Computed values

Crystal  Space group  System  Method  Result
Sc2MnNi9  P4/mmm  -  r2SCAN+SOC  MAE per unit volume -0.27 MJ/m³; E_MCA -0.040 meV per magnetic atom
Cs2HgBrCl3  Immm, #71  -  r2SCAN+rVV10  V_zz(Hg) -8.18 ×10²¹ V/m²; (V_xx − V_yy)/V_zz at the Hg site 0.33
M-type LuTaO4  -  W_Ta defect, in the growth that favours it most  r2SCAN with HSE06 band edges  midgap formation energy -0.60 eV
BaAl(BO3)F2  P-62c, #190  Eu_Ba defect, in the growth that favours it most  r2SCAN with HSE06 band edges  midgap formation energy 0.49 eV